Simulation summary

| Formula | Case | Method | Remark | Result |
|---|---|---|---|---|
| a free-standing (011) film of 8 cation layers cut from monoclinic (P21/c) Hf0.5Zr0.5O2 | Hf and Zr in alternate planes, with 3 NH3 taken up on each face per 38 Å² cell | one-shot HSE06 on r2SCAN+rVV10 orbitals and geometries | not checked against measurements; sensitive to the arrangement of H; the k-mesh can miss a band edge | E_vac − E_VBM at the surface with the higher E_vac 4.96 eV; ionization energy (IE) on the side with the lower vacuum energy 4.89 eV; electron affinity of the surface with the higher vacuum level 0.79 eV; electron affinity (EA) on the lower-vacuum-level side 0.72 eV; computed energy gap (counting any surface states) 4.17 eV |
| free-standing HfO2 slab (parent phase: tetragonal P42/nmc, orientation: (110), cation layers: 6) | indexed on a 3.6 × 3.6 × 5.2 Å cell, with 1 NH3 taken up on each face per 26 Å² cell | one-shot HSE06 on r2SCAN+rVV10 orbitals and geometries | this method missed its lab check; it may have no barrier to the lower form; sensitive to the arrangement of H; only metastable; the k-mesh can miss a band edge | E_vac − E_VBM(bulk) averaged over both surfaces 7.46 eV |